Calculated properties

PBEsol predicts that Ta4V6PbSi in P-3m1 (on the lattice of Ta4V6GeSi) has an average DOS within approximately ±0.4 eV of the Fermi level of 0.965 states/eV per atom.
revTPSS predicts that NbMoAs4 in P2/m, No. 10 has an average DOS within approximately ±0.4 eV of the Fermi level of 0.367 states/eV per atom.
mBEEF predicts that Co3PtN in P-4m2 (remark: not the ground state) has an average DOS within approximately ±0.4 eV of the Fermi level of 0.969 states/eV per atom and a maximum site-projected spin moment of 1.533 μB.
PBEsol predicts that Mg3Cu2Zn2P4 in P-3m1, No. 164 (-2.4% [11-20] uniaxial strain, lateral dimensions fixed) has an average DOS within approximately ±0.4 eV of the Fermi level of 0.081 states/eV per atom, a strain energy E_s of 5.618 meV/atom and a uniaxial tensile stress (negative in compression) of -4.583 GPa.
r2SCAN gives BaPdAgBiSb in Pma2, No. 28 (under 3 GPa pressure) an average DOS within approximately ±0.4 eV of the Fermi level of 0.375 states/eV per atom.
HISS predicts that CoPdAu2In in P3m1, No. 156 has an average DOS within approximately ±0.4 eV of the Fermi level of 0.321 states/eV per atom and a maximum site-projected spin moment of 2.058 μB.
HSE06 predicts that Sn5Se5S in Cm, No. 8 has an average DOS within approximately ±0.4 eV of the Fermi level of 0.310 states/eV per atom.
LDA gives NiSe2 in Pa-3, No. 205 an average DOS within approximately ±0.4 eV of the Fermi level of 0.636 states/eV per atom.
r2SCAN predicts that Ba3Ca3CdAu4 in Cm, No. 8 has an average DOS within approximately ±0.4 eV of the Fermi level of 0.689 states/eV per atom.
MS-B86bl gives In5AlN3Sb3 in P3m1 an average DOS within approximately ±0.4 eV of the Fermi level of 0.305 states/eV per atom.
AM05 gives FeRu5Sn6 in C2/m an average DOS within approximately ±0.4 eV of the Fermi level of 0.904 states/eV per atom, a DOS spin polarization near E_F of -18.27 % and a maximum site-projected spin moment of 2.620 μB.
r2SCAN gives Fe5B2Ga in I4/mcm, No. 140 an average DOS within approximately ±0.4 eV of the Fermi level of 0.514 states/eV per atom, a DOS spin polarization near E_F of -31.85 % and a maximum site-projected spin moment of 2.512 μB.
r²SCAN+D3(BJ)-ATM predicts that V6AlSn in P3 has an average DOS within approximately ±0.4 eV of the Fermi level of 1.192 states/eV per atom and an energy relative to the ordered Pm-3 structure of -22.30 meV/atom.
r²SCAN+rVV10 predicts that Ge8SiC7 in P3m1 (at 1 GPa) has an average DOS within approximately ±0.4 eV of the Fermi level of 0.227 states/eV per atom.
TASK predicts that Mg2GdAg in I4/mmm, No. 139 has an average DOS within approximately ±0.4 eV of the Fermi level of 0.361 states/eV per atom and a maximum site-projected spin moment of 7.181 μB.
TM predicts that CrFePt2 in Pmm2 (remark: not the ground state; doubtful) has an average DOS within approximately ±0.4 eV of the Fermi level of 0.929 states/eV per atom, a DOS spin polarization near E_F of 0.76 % and a maximum site-projected spin moment of 2.789 μB.